First-principles data

Within PBEsol on r2SCAN+rVV10 geometries, rutile-phase TiO2 containing 2 Sc in place of Ti and 1 vacant O site per 8 formula units (min-energy config. found, (001) film, -2% biaxial strain, SG Imm2, ideal rutile axes, a ≤ b) (remark: not checked against measurements) is found to have a mean Born dynamical charge of titanium in the a direction of 5.46 e, a mean Born effective charge Z*bb of Ti of 5.46 e, a mean Ti Born charge Z* parallel to the c axis of 6.16 e, a mean Born dynamical charge of scandium in the a direction of 4.28 e, a mean Born effective charge Z*bb of Sc of 4.28 e and a mean Sc Born charge Z* parallel to the c axis of 4.89 e. Within PBEsol on r2SCAN+rVV10 geometries, a periodic anatase TiO2/GeO2 (001) heterostructure (period of 3 + 1 cation planes, relaxed to zero stress, P-4m2 symmetry, axes a ≤ b referred to the ideal anatase cell) (remark: not checked against measurements) is found to have a mean Born dynamical charge of titanium in the a direction of 6.34 e, a mean Born effective charge Z*bb of Ti of 6.34 e, a mean Ti Born charge Z* parallel to the c axis of 5.31 e, a mean Born dynamical charge of germanium in the a direction of 4.24 e, a mean Born effective charge Z*bb of Ge of 4.24 e and a mean Ge Born charge Z* parallel to the c axis of 4.68 e. Within PBEsol on r2SCAN+rVV10 geometries, rutile TiO2 with 1 Zr for Ti in 8 formula units ((101) film clamped to the lattice of SnO2, space group P1, the ideal rutile cell's axes) (remark: not checked against measurements; for one orientation of the dopants) is found to have a mean Born dynamical charge of titanium in the a direction of 5.46 e, a mean Born effective charge Z*bb of Ti of 5.40 e, a mean Ti Born charge Z* parallel to the c axis of 7.27 e, a mean Born dynamical charge of zirconium in the a direction of 5.61 e, a mean Born effective charge Z*bb of Zr of 5.94 e and a mean Zr Born charge Z* parallel to the c axis of 7.25 e. Within PBEsol on r2SCAN+rVV10 geometries, perovskite CaTiO3:Y,Al (3 Y_Ca + 3 Al_Ti per 8 f.u.) (single quasirandom supercell with P1 symmetry at zero stress, pseudocubic axes a, b, c from shortest to longest) (remark: not checked against measurements) is found to have a mean Born dynamical charge of titanium in the a direction of 6.31 e, a mean Born effective charge Z*bb of Ti of 6.40 e, a mean Ti Born charge Z* parallel to the c axis of 5.69 e, a mean Born dynamical charge of aluminum in the a direction of 3.25 e, a mean Born effective charge Z*bb of Al of 3.16 e and a mean Al Born charge Z* parallel to the c axis of 3.92 e. perovskite SrTiO3 with 1 La for Sr and 1 Al for Ti in 4 formula units (lowest arrangement found, (111) film at -2% biaxial strain, space group P1, pseudocubic axes a ≤ b ≤ c) was studied in PBEsol on r2SCAN+rVV10 geometries (remark: not checked against measurements; for one orientation of the dopants), where its mean Born dynamical charge of titanium in the a direction equals 6.33 e, its mean Born effective charge Z*bb of Ti equals 6.62 e, its mean Ti Born charge Z* parallel to the c axis equals 6.43 e, its mean Born dynamical charge of aluminum in the a direction equals 3.88 e, its mean Born effective charge Z*bb of Al equals 3.83 e and its mean Al Born charge Z* parallel to the c axis equals 3.95 e. rutile-phase TiO2 containing 2 Ga in place of Ti and 1 vacant O site per 24 formula units (lowest arrangement found, stress-free, space group Amm2, the ideal rutile cell's axes a ≤ b) was studied in PBEsol on r2SCAN+rVV10 geometries (remark: not checked against measurements), where its mean Born dynamical charge of titanium in the a direction equals 5.96 e, its mean Born effective charge Z*bb of Ti equals 5.96 e, its mean Ti Born charge Z* parallel to the c axis equals 7.43 e, its mean Born dynamical charge of gallium in the a direction equals 3.86 e, its mean Born effective charge Z*bb of Ga equals 3.86 e and its mean Ga Born charge Z* parallel to the c axis equals 3.35 e. an anatase TiO2 supercell of 8 formula units with 2 Ti replaced by Ca and 2 O vacancies (lowest in energy of the arrangements tried, relaxed to σij = 0, P-1 space group, indexed on the ideal anatase cell with a ≤ b) was studied in PBEsol on r2SCAN+rVV10 geometries (remark: not checked against measurements; the anatase cell is probably only metastable; the anatase cell is partly reconstructed), where its mean Born dynamical charge of titanium in the a direction equals 4.75 e, its mean Born effective charge Z*bb of Ti equals 4.49 e, its mean Ti Born charge Z* parallel to the c axis equals 5.03 e, its mean Born dynamical charge of calcium in the a direction equals 2.84 e, its mean Born effective charge Z*bb of Ca equals 2.20 e and its mean Ca Born charge Z* parallel to the c axis equals 2.66 e. a perovskite (SrTiO3)_8 cell with Y occupying 2 of the Sr positions and 1 more left vacant (lowest arrangement found, stress-free, space group Pmm2, pseudocubic axes a ≤ b ≤ c) was studied in PBEsol on r2SCAN+rVV10 geometries (remark: not checked against measurements), where its mean Born dynamical charge of titanium in the a direction equals 6.78 e, its mean Born effective charge Z*bb of Ti equals 6.79 e, its mean Ti Born charge Z* parallel to the c axis equals 5.17 e, its mean Born dynamical charge of oxygen in the a direction equals -3.12 e, its mean Born effective charge Z*bb of O equals -3.12 e and its mean O Born charge Z* parallel to the c axis equals -2.58 e. TiO2 anatase (epitaxial (101) film at -2% misfit strain, C2/m symmetry, axes referred to the undistorted anatase cell) was studied in PBEsol on r2SCAN+rVV10 geometries (remark: not checked against measurements), where its mean Born dynamical charge of titanium in the a direction equals 6.31 e, its mean Born effective charge Z*bb of Ti equals 6.78 e, its mean Ti Born charge Z* parallel to the c axis equals 5.66 e, its mean Born dynamical charge of oxygen in the a direction equals -3.16 e, its mean Born effective charge Z*bb of O equals -3.39 e and its mean O Born charge Z* parallel to the c axis equals -2.83 e. a rutile TiO2 supercell (8 formula units) with 6 Hf substituting for Ti (single stress-free SQS cell, Cm, axes as in undistorted rutile, a ≤ b) was studied in PBEsol on r2SCAN+rVV10 geometries (remark: not checked against measurements), where its mean Born dynamical charge of titanium in the a direction equals 5.54 e, its mean Born effective charge Z*bb of Ti equals 5.54 e, its mean Ti Born charge Z* parallel to the c axis equals 6.35 e, its mean Born dynamical charge of hafnium in the a direction equals 5.45 e, its mean Born effective charge Z*bb of Hf equals 5.45 e and its mean Hf Born charge Z* parallel to the c axis equals 6.55 e. Si-doped anatase TiO2 (1 Si replacing Ti per 8 f.u.) ((001) epilayer, biaxial strain 0%, SG P-42m, parent anatase axes, a ≤ b) was studied in PBEsol on r2SCAN+rVV10 geometries (remark: not checked against measurements), where its mean Born dynamical charge of titanium in the a direction equals 6.26 e, its mean Born effective charge Z*bb of Ti equals 6.26 e, its mean Ti Born charge Z* parallel to the c axis equals 5.56 e, its mean Born dynamical charge of silicon in the a direction equals 4.88 e, its mean Born effective charge Z*bb of Si equals 4.88 e and its mean Si Born charge Z* parallel to the c axis equals 4.40 e. Within PBEsol on r2SCAN+rVV10 geometries, r-TiO2 (rutile phase) ((111) film strained to 50% of the lattice mismatch with RhO2, space group C2/m, ideal rutile axes with a ≤ b) (remark: not checked against measurements; its symmetry isn't settled) is found to have a mean Born dynamical charge of titanium in the a direction of 6.29 e, a mean Born effective charge Z*bb of Ti of 6.29 e, a mean Ti Born charge Z* parallel to the c axis of 7.57 e, a mean Born dynamical charge of oxygen in the a direction of -3.15 e, a mean Born effective charge Z*bb of O of -3.15 e and a mean O Born charge Z* parallel to the c axis of -3.78 e. rutile TiO2 with 2 La for Ti and 1 O vacancy in 12 formula units (lowest arrangement found, stress-free, space group P1, the ideal rutile cell's axes a ≤ b) was studied in PBEsol on r2SCAN+rVV10 geometries (remark: not checked against measurements; the rutile cell is probably only metastable; the rutile cell is partly reconstructed; the rutile cell can't hold a distortion that may lower it), where its mean Born dynamical charge of titanium in the a direction equals 5.20 e, its mean Born effective charge Z*bb of Ti equals 5.74 e, its mean Ti Born charge Z* parallel to the c axis equals 5.80 e, its mean Born dynamical charge of lanthanum in the a direction equals 4.49 e, its mean Born effective charge Z*bb of La equals 4.07 e and its mean La Born charge Z* parallel to the c axis equals 5.24 e. perovskite SrTiO3 with 1 Ba for Sr in 8 formula units (stress-free, space group R3m, pseudocubic axes a ≤ b ≤ c) was studied in PBEsol on r2SCAN+rVV10 geometries (remark: not checked against measurements), where its mean Born dynamical charge of titanium in the a direction equals 7.08 e, its mean Born effective charge Z*bb of Ti equals 7.08 e, its mean Ti Born charge Z* parallel to the c axis equals 7.08 e, its mean Born dynamical charge of oxygen in the a direction equals -3.22 e, its mean Born effective charge Z*bb of O equals -3.22 e and its mean O Born charge Z* parallel to the c axis equals -3.22 e.